First-principles data

Q: What does r2SCAN+U give for rhombohedral cobalt zirconium hexafluoride [#148] (temp. 300 K)?
A: The a-axis phonon thermal conductivity κph is 2.4 W m⁻¹ K⁻¹, the phonon thermal conductivity along b is 2.4 W m⁻¹ K⁻¹ and the κph ∥ c is 3.2 W m⁻¹ K⁻¹.

Q: What does DFT (r2SCAN) give for Y₂MnS₄ [#227] (temp. 300 K)?
A: The phonon thermal conductivity is 7.6 W m⁻¹ K⁻¹, the isotopically pure lattice thermal conductivity is 7.6 W m⁻¹ K⁻¹, the lattice thermal conductivity at a grain size of 100 nm is 3.3 W m⁻¹ K⁻¹, the lattice contribution to the thermal diffusivity is 4.8 mm²/s, the volumetric specific heat at constant volume is 1.57 MJ/(m³ K) and the heat-capacity-weighted phonon–phonon linewidth in per cent of frequency is 1.5.

Q: What does DFT (r2SCAN) give for LaAuO2 [Immm] (at 600 K)?
A: The a-axis phonon thermal conductivity κph is 3.9 W m⁻¹ K⁻¹, the phonon thermal conductivity along b is 3.5 W m⁻¹ K⁻¹ and the κph ∥ c is 6.0 W m⁻¹ K⁻¹.

Task: estimate the r2SCAN+rVV10 result for InGaAlSb₃ [#44] (temp. 600 K).
Answer: a-axis phonon thermal conductivity κph 7.0 W m⁻¹ K⁻¹, phonon thermal conductivity along b 7.2 W m⁻¹ K⁻¹ and κph ∥ c 4.5 W m⁻¹ K⁻¹

Q: What does DFT (r2SCAN) give for R-niobia [#12] (temp. 600 K)?
A: The phonon thermal conductivity is 4.8 W m⁻¹ K⁻¹, the isotopically pure lattice thermal conductivity is 4.8 W m⁻¹ K⁻¹, the lattice thermal conductivity at a grain size of 100 nm is 4.1 W m⁻¹ K⁻¹, the lattice contribution to the thermal diffusivity is 1.8 mm²/s, the volumetric specific heat at constant volume is 2.70 MJ/(m³ K) and the heat-capacity-weighted phonon–phonon linewidth in per cent of frequency is 6.1.

Q: What does DFT (r2SCAN) give for Ca2TiSn2O8 [C2/m] (at 300 K)?
A: The a-axis phonon thermal conductivity κph is 5.7 W m⁻¹ K⁻¹, the phonon thermal conductivity along b is 8.6 W m⁻¹ K⁻¹ and the κph ∥ c is 7.4 W m⁻¹ K⁻¹.

Q: What does r2SCAN+rVV10 give for As₂SeS₂ [#14] (temp. 300 K)?
A: The a-axis phonon thermal conductivity κph is 0.85 W m⁻¹ K⁻¹, the phonon thermal conductivity along b is 1.3 W m⁻¹ K⁻¹ and the κph ∥ c is 2.3 W m⁻¹ K⁻¹.

Task: estimate the DFT (r2SCAN) result for skutterudite cobalt triarsenide (temp. 600 K).
Answer: phonon thermal conductivity 11 W m⁻¹ K⁻¹, isotopically pure lattice thermal conductivity 11 W m⁻¹ K⁻¹, lattice thermal conductivity at a grain size of 100 nm 6.2 W m⁻¹ K⁻¹, lattice contribution to the thermal diffusivity 4.7 mm²/s, volumetric specific heat at constant volume 2.35 MJ/(m³ K) and heat-capacity-weighted phonon–phonon linewidth in per cent of frequency 0.57

Q: What does r2SCAN+rVV10 give for SrLa₂Te₄ [#122] (temp. 300 K)?
A: The a-axis phonon thermal conductivity κph is 1.3 W m⁻¹ K⁻¹, the phonon thermal conductivity along b is 1.3 W m⁻¹ K⁻¹ and the κph ∥ c is 1.4 W m⁻¹ K⁻¹.

Task: estimate the DFT (r2SCAN) result for BaGaSnH [#156] (temp. 300 K).
Answer: a-axis phonon thermal conductivity κph 8.5 W m⁻¹ K⁻¹, phonon thermal conductivity along b 8.5 W m⁻¹ K⁻¹ and κph ∥ c 5.3 W m⁻¹ K⁻¹

Task: estimate the r2SCAN+U result for SrMn₃(PO₄)₃ [#74] (temp. 600 K).
Answer: a-axis phonon thermal conductivity κph 2.1 W m⁻¹ K⁻¹, phonon thermal conductivity along b 1.7 W m⁻¹ K⁻¹ and κph ∥ c 2.4 W m⁻¹ K⁻¹

Task: estimate the DFT (r2SCAN) result for barium tungsten oxide [#14] (temp. 600 K).
Answer: phonon thermal conductivity 0.88 W m⁻¹ K⁻¹, isotopically pure lattice thermal conductivity 0.88 W m⁻¹ K⁻¹, lattice thermal conductivity at a grain size of 100 nm 0.85 W m⁻¹ K⁻¹, lattice contribution to the thermal diffusivity 0.34 mm²/s, volumetric specific heat at constant volume 2.57 MJ/(m³ K) and heat-capacity-weighted phonon–phonon linewidth in per cent of frequency 6.2

Task: estimate the DFT (r2SCAN) result for CuGaSiSe₄ [#82] (temp. 300 K).
Answer: phonon thermal conductivity 7.2 W m⁻¹ K⁻¹, isotopically pure lattice thermal conductivity 7.3 W m⁻¹ K⁻¹, lattice thermal conductivity at a grain size of 100 nm 3.3 W m⁻¹ K⁻¹, lattice contribution to the thermal diffusivity 4.4 mm²/s, volumetric specific heat at constant volume 1.64 MJ/(m³ K) and heat-capacity-weighted phonon–phonon linewidth in per cent of frequency 1.4

Q: What does r2SCAN+rVV10 give for PuBr3-type neodymium(III) bromide (temp. 600 K)?
A: The phonon thermal conductivity is 1.0 W m⁻¹ K⁻¹, the isotopically pure lattice thermal conductivity is 1.1 W m⁻¹ K⁻¹, the lattice thermal conductivity at a grain size of 100 nm is 0.91 W m⁻¹ K⁻¹, the lattice contribution to the thermal diffusivity is 0.76 mm²/s, the volumetric specific heat at constant volume is 1.38 MJ/(m³ K) and the heat-capacity-weighted phonon–phonon linewidth in per cent of frequency is 5.1.

Task: estimate the DFT (r2SCAN) result for AuCrSnSe₃ [#63] (temp. 300 K) (remark: metallic, and in good metals electrons carry most of the heat; the lattice part leaves out scattering by electrons, so may be too high).
Answer: phonon thermal conductivity 2.0 W m⁻¹ K⁻¹, isotopically pure lattice thermal conductivity 2.0 W m⁻¹ K⁻¹, lattice thermal conductivity at a grain size of 100 nm 1.3 W m⁻¹ K⁻¹, lattice contribution to the thermal diffusivity 1.2 mm²/s, volumetric specific heat at constant volume 1.71 MJ/(m³ K) and heat-capacity-weighted phonon–phonon linewidth in per cent of frequency 2.7

Q: What does DFT (r2SCAN) give for Bi₁₂NbO₂₀ [#197] (temp. 300 K) (remark: metallic, and in good metals electrons carry most of the heat; the lattice part leaves out scattering by electrons, so may be too high)?
A: The phonon thermal conductivity is 1.0 W m⁻¹ K⁻¹, the isotopically pure lattice thermal conductivity is 1.0 W m⁻¹ K⁻¹, the lattice thermal conductivity at a grain size of 100 nm is 0.89 W m⁻¹ K⁻¹, the lattice contribution to the thermal diffusivity is 0.48 mm²/s, the volumetric specific heat at constant volume is 2.12 MJ/(m³ K) and the heat-capacity-weighted phonon–phonon linewidth in per cent of frequency is 4.9.

Q: What does DFT (r2SCAN) give for Zr₅Ge₄ [#92] (temp. 300 K) (remark: metallic, and in good metals electrons carry most of the heat; the lattice part leaves out scattering by electrons, so may be too high)?
A: The phonon thermal conductivity is 4.6 W m⁻¹ K⁻¹, the isotopically pure lattice thermal conductivity is 4.8 W m⁻¹ K⁻¹, the lattice thermal conductivity at a grain size of 100 nm is 3.1 W m⁻¹ K⁻¹, the lattice contribution to the thermal diffusivity is 2.3 mm²/s, the volumetric specific heat at constant volume is 2.01 MJ/(m³ K) and the heat-capacity-weighted phonon–phonon linewidth in per cent of frequency is 0.50.

Task: estimate the r2SCAN+rVV10 result for Ba3InSe4Br [I4/mcm] (at 300 K).
Answer: phonon thermal conductivity 0.52 W m⁻¹ K⁻¹, isotopically pure lattice thermal conductivity 0.53 W m⁻¹ K⁻¹, lattice thermal conductivity at a grain size of 100 nm 0.48 W m⁻¹ K⁻¹, lattice contribution to the thermal diffusivity 0.40 mm²/s, volumetric specific heat at constant volume 1.29 MJ/(m³ K) and heat-capacity-weighted phonon–phonon linewidth in per cent of frequency 6.2

Q: What does DFT (r2SCAN) give for HfZr₂Pd₄Sb₄ [#121] (temp. 600 K)?
A: The phonon thermal conductivity is 3.5 W m⁻¹ K⁻¹, the isotopically pure lattice thermal conductivity is 3.5 W m⁻¹ K⁻¹, the lattice thermal conductivity at a grain size of 100 nm is 2.3 W m⁻¹ K⁻¹, the lattice contribution to the thermal diffusivity is 2.0 mm²/s, the volumetric specific heat at constant volume is 1.79 MJ/(m³ K) and the heat-capacity-weighted phonon–phonon linewidth in per cent of frequency is 1.3.

Q: What does DFT (r2SCAN) give for BaMg₂Ga₂N₄ [#8] (temp. 300 K)?
A: The phonon thermal conductivity is 8.3 W m⁻¹ K⁻¹, the isotopically pure lattice thermal conductivity is 8.4 W m⁻¹ K⁻¹, the lattice thermal conductivity at a grain size of 100 nm is 4.6 W m⁻¹ K⁻¹, the lattice contribution to the thermal diffusivity is 3.4 mm²/s, the volumetric specific heat at constant volume is 2.40 MJ/(m³ K) and the heat-capacity-weighted phonon–phonon linewidth in per cent of frequency is 1.3.

Task: estimate the DFT (r2SCAN) result for C11b molybdenum digermanide (temp. 600 K) (remark: metallic, and in good metals electrons carry most of the heat; by r2SCAN, their part is 27 W/(m K) at 300 K; the lattice part leaves out scattering by electrons, so may be too high).
Answer: a-axis phonon thermal conductivity κph 11 W m⁻¹ K⁻¹, phonon thermal conductivity along b 11 W m⁻¹ K⁻¹ and κph ∥ c 8.8 W m⁻¹ K⁻¹

Task: estimate the r2SCAN+U result for Ni₆O₇ [#2] (temp. 600 K).
Answer: phonon thermal conductivity 4.7 W m⁻¹ K⁻¹, isotopically pure lattice thermal conductivity 4.8 W m⁻¹ K⁻¹, lattice thermal conductivity at a grain size of 100 nm 3.8 W m⁻¹ K⁻¹, lattice contribution to the thermal diffusivity 1.2 mm²/s, volumetric specific heat at constant volume 4.07 MJ/(m³ K) and heat-capacity-weighted phonon–phonon linewidth in per cent of frequency 3.9

Q: What does DFT (r2SCAN) give for distorted perovskite strontium hafnium sulfide (temp. 600 K)?
A: The phonon thermal conductivity is 1.2 W m⁻¹ K⁻¹, the isotopically pure lattice thermal conductivity is 1.2 W m⁻¹ K⁻¹, the lattice thermal conductivity at a grain size of 100 nm is 1.0 W m⁻¹ K⁻¹, the lattice contribution to the thermal diffusivity is 0.70 mm²/s, the volumetric specific heat at constant volume is 1.74 MJ/(m³ K) and the heat-capacity-weighted phonon–phonon linewidth in per cent of frequency is 6.4.

Q: What does r2SCAN+U give for FeZr₃F₁₅ [#167] (temp. 600 K)?
A: The a-axis phonon thermal conductivity κph is 1.9 W m⁻¹ K⁻¹, the phonon thermal conductivity along b is 1.9 W m⁻¹ K⁻¹ and the κph ∥ c is 2.7 W m⁻¹ K⁻¹.